{"formula": "titanium monosilicide (TiSi)", "sg": "Fm-3m, #225", "xc": "DFT-LDA", "bulk modulus [GPa]": 130}
{"formula": "LiBPbO4", "sg": "I-4, #82", "xc": "GGA-PBEsol", "bulk modulus [GPa]": 77}
{"formula": "CoRuAl2", "sg": "P4/mmm", "case": "1 + 1 superlattice", "xc": "r²SCAN", "bulk modulus [GPa]": 205}
{"formula": "Rh3Ag", "sg": "P4/mmm, #123", "xc": "MACE-MPA-0 (machine-learned potential)", "bulk modulus [GPa]": 170}
{"formula": "chalcopyrite-type LiPN2", "case": "[100] axis strained uniaxially by -1%", "xc": "GGA-PBEsol", "bulk modulus [GPa]": 141}
{"formula": "TiZrVC2", "sg": "R3m, #160", "xc": "PET-OMat-S (machine-learned potential)", "bulk modulus [GPa]": 165}
{"formula": "ordered Sc0.5Al0.5N", "sg": "P-4m2, #115", "xc": "GGA-PBEsol", "bulk modulus [GPa]": 169}
{"formula": "YLuPt2Sb2", "sg": "P-4m2", "xc": "PET-OMAD-S (machine-learned potential)", "bulk modulus [GPa]": 103}